DFT results

Formula; Case; Method; Remark; Result
amorphous InGaO_x (In/Ga = 1/5); O atom (neighbours Ga at 1.87 Å (which has 4 O), Ga at 1.88 Å (5 O), Ga at 1.91 Å (5 O)), defect-free, quenched sample 7, 1 eV broadening, energy scale calibrated to ZnO's measured peak; LAK with a full core hole on r2SCAN geometries; "not checked against measurements; a learned potential made the glass"; "O K-edge XANES peak height (absolute cross section, peak 1 of 3) 1.15 Mb; X-ray absorption cross-section σ at the 2nd of 3 O K-edge peaks 0.75 Mb; σ_peak (O K-edge XAS, peak 3 of 3) 0.43 Mb"
amorphous GaZnO_x (Ga/Zn = 1/2); "O atom (neighbours Zn at 1.95 Å (which has 4 O), Zn at 1.98 Å (3 O), Ga at 2.00 Å (4 O), Zn at 2.10 Å (4 O); 2.28 Å from the defect) at an O vacancy (charge 0; the missing O was bonded to 2 Ga and 2 Zn; nearest metals Ga at 1.5 Å, Zn at 1.5 Å, Ga at 1.9 Å, Zn at 2.9 Å and Ga at 3.5 Å), 1 eV broadening, energy scale calibrated to ZnO's measured peak"; r2SCAN with a full core hole; "not checked against measurements; a learned potential made the glass"; "O K-edge XANES peak height (absolute cross section, peak 1 of 4) 0.68 Mb; X-ray absorption cross-section σ at the 2nd of 4 O K-edge peaks 1.05 Mb; σ_peak (O K-edge XAS, peak 3 of 4) 0.58 Mb; O K-edge XAS peak cross-section (peak 4 of 4) 0.49 Mb"
amorphous In-Ga oxide (In:Ga = 1:2); O atom (neighbours Ga at 1.81 Å (which has 4 O), Ga at 1.88 Å (5 O), In at 2.14 Å (6 O)), defect-free, quenched sample 6, 1 eV broadening, energy scale calibrated to ZnO's measured peak; LAK with a full core hole on r2SCAN geometries; "not checked against measurements; a learned potential made the glass"; "O K-edge XANES peak height (absolute cross section, peak 1 of 2) 1.23 Mb; X-ray absorption cross-section σ at the 2nd of 2 O K-edge peaks 0.75 Mb"
amorphous In-Ga-Zn oxide (In:Ga:Zn = 2:1:1); "O atom (neighbours Ga at 1.82 Å (which has 4 O), In at 2.13 Å (6 O), In at 2.31 Å (5 O); 2.36 Å from the defect) at an O vacancy (charge 0; the missing O was bonded to 2 Ga and 1 Zn; nearest metals Ga at 1.4 Å, Ga at 1.5 Å, Zn at 2.1 Å, Ga at 2.8 Å and Ga at 3.7 Å), 1 eV broadening, energy scale calibrated to ZnO's measured peak"; r2SCAN with a full core hole; "not checked against measurements; a learned potential made the glass"; σ_abs at the only O K-edge peak 1.15 Mb